compound	space group	method	result
C9H9BrN2O4	P-1	r2SCAN+rVV10	energy above hull 242 meV/atom; cohesive energy 4.89 eV/atom; density 1.87 g/cm³
Ca5Al3	I4/mcm	r2SCAN	plasma frequency 2.33 eV; rms Fermi velocity 3.34 ×10⁵ m/s; resistivity times mean free path 32.9 ×10⁻¹⁶ Ω m²; lowest plasma frequency 2.06 eV; highest plasma frequency 2.80 eV; resistivity times mean free path along best axis 25.0 ×10⁻¹⁶ Ω m²
RbLiVCl6	P312	r2SCAN+U+rVV10	electron density of states mass 11 m_e; effective density of conduction states at 300 K 9.1e+20 per cm³; distance to the next conduction band of its spin 0.00 eV; distance to the conduction bottom of the other spin 0.86 eV; hole mass 7.5 m_e; hole density of states mass 5.7 m_e
Sc2Hf4C3S3	C2/c	r2SCAN	band centre from the Fermi level (filled shells, S 3p) -5.00 eV
PdPt5B3	C2/m	r2SCAN	colour CIELAB (L*) 75; colour CIELAB (a*) -2; colour CIELAB (b*) 5; colour CIELAB (C*) 6
Sr2Ru2GeN	Immm	r2SCAN	mean Bader basin volume (Sr) 19.5 Å³; mean Bader basin volume (Ru) 25.2 Å³; mean Bader basin volume (Ge) 23.4 Å³; mean Bader basin volume (N) 13.3 Å³
Cs3Pb2Br4Cl3	Imm2	r2SCAN+rVV10 shifted to the HSE06 gap	calculated onset above band gap 0.00 eV; onset of direct absorption at 10 per μm 3.52 eV; direct absorption at 589 nm 0.00 per μm; efficiency of an ideal solar cell 0.5 μm thick by direct absorption 7.9 %
Li2FeF6	P4_2/mnm	HSE06	sizes of the largest moments within atomic spheres (Fe) 3.31 μB; sizes of the largest moments within atomic spheres (F) 0.13 μB